Sr2UN3 (Fddd) / r2SCAN / net magnetic moment 0.00 μB per atom
ScHf2Ti3 (#189) / r2SCAN / absorption of a small sphere in water (400 to 700 nm) 12 μm²/μm³ / absorption of a small sphere in water (700 to 1350 nm) 4.4 μm²/μm³
Ba2MgPt3Sn4 (#115) / r2SCAN / electrons per atom (filled shells, Ba 5p) 6.0 / band centre from the Fermi level (filled shells, Ba 5p) -13.36 eV / electrons per atom (filled shells, Pt 5d) 9.2 / band centre from the Fermi level (filled shells, Pt 5d) -3.15 eV / electrons per atom (filled shells, Sn 5s) 1.6 / band centre from the Fermi level (filled shells, Sn 5s) -7.41 eV
PtCu4Zn5 (#123) / r2SCAN / wavelength (dip in reflectance) 460 nm / reflectance (dip in reflectance) 35 %
C14H10N4O6S (#2) / r²SCAN+rVV10 / mean electron effective mass 8.80 electron masses
Ca2Ir3CuGe4 (#115) / r2SCAN / formation energy -0.57 eV per atom
ErMo2Al4 (#139) / r2SCAN / quadrupole coupling size (Al) 10.6 MHz / highest NQR line (Al) 3.15 MHz
KLiPaTe3 (#63) / r²SCAN+rVV10 / largest spin moment within a sphere 1.07 μB / best other order less best altermagnet -3.2 meV per magnetic atom
Ti2MoGe (#123) / r2SCAN / field gradient Vzz (Ti) -6.00 ×10²¹ V/m² / field gradient's asymmetry (Ti) 0.19 / quadrupole coupling size (Ti) 35.9 MHz / highest NQR line (Ti) 7.66 MHz / field gradient Vzz (Mo) -7.22 ×10²¹ V/m² / field gradient's asymmetry (Mo) 0.00
Ta2P3Se8 (#55) / r²SCAN+rVV10 / states at Fermi level with spin-orbit coupling 0.29 per eV per atom
FeCuAl2 (#123) / r2SCAN / reflectance (450 nm) 42 % / reflectance (550 nm) 47 % / reflectance (633 nm) 53 % / reflectance (650 nm) 54 %
Sr2LaIn2Sb4 (#12) / r²SCAN+rVV10 (remark: metallic, and in good metals electrons carry most of the heat) / bulk over shear modulus 3.90 / longitudinal sound speed 2.80 km/s / transverse sound speed 1.23 km/s / mean sound speed 1.38 km/s / Debye temperature 129 K / minimum lattice thermal conductivity 0.29 W/(m K)
AcTaS4 (I41/amd) / r²SCAN+rVV10 / mean Bader basin volume (Ac) 24.0 Å³ / mean Bader basin volume (Ta) 14.8 Å³ / mean Bader basin volume (S) 34.9 Å³
CsAg2TaTe4 (#40) / r²SCAN+rVV10 / field gradient Vzz (Cs) -2.83 ×10²¹ V/m² / field gradient's asymmetry (Cs) 0.48 / quadrupole coupling size (Cs) 0.235 MHz / highest NQR line (Cs) 0.049 MHz / field gradient Vzz (Ta) -4.03 ×10²¹ V/m² / field gradient's asymmetry (Ta) 0.90
Al7C3N3 (#186) / r2SCAN / states at the Fermi level 0.097 per eV per atom
C28H24Cd2N6O12 (#2) / r²SCAN+rVV10 / computed least direct gap 3.05 eV